compound, space group, method, result
CuFeRu2O6, Ibca, r2SCAN+U, calculated density 6.52 g cm⁻³; formation energy with respect to competing phases 148 meV atom⁻¹; electronic density of states at the Fermi level N(EF) 0.28 per eV per atom
CeScCdH7, C2/m, r²SCAN, calculated density 5.10 g cm⁻³; formation energy with respect to competing phases 82 meV atom⁻¹; E_coh per atom 2.96 eV/atom; electronic density of states at the Fermi level N(EF) 0.29 per eV per atom
Y2O2(CN2), Fmmm, r²SCAN, calculated density 4.41 g cm⁻³; formation energy with respect to competing phases 76 meV atom⁻¹; E_coh per atom 6.77 eV/atom
MoNi3As3, Amm2, r2SCAN+rVV10, calculated density 8.42 g cm⁻³; formation energy with respect to competing phases 56 meV atom⁻¹; E_coh per atom 4.54 eV/atom; electronic density of states at the Fermi level N(EF) 0.49 per eV per atom
MgAg4Bi2, C2/m, r2SCAN+rVV10, calculated density 9.16 g cm⁻³; formation energy with respect to competing phases 30 meV atom⁻¹
YSbSe4, P21/m, r2SCAN+rVV10, calculated density 5.54 g cm⁻³; formation energy with respect to competing phases 55 meV atom⁻¹; E_coh per atom 3.99 eV/atom
BaFe2O3(OH)2·9H2O, P-1, r2SCAN+U+rVV10, calculated density 2.52 g cm⁻³; formation energy with respect to competing phases 42 meV atom⁻¹
Fe12O15(OH)6·H2O, C2, r2SCAN+U+rVV10, calculated density 4.22 g cm⁻³; formation energy with respect to competing phases 49 meV atom⁻¹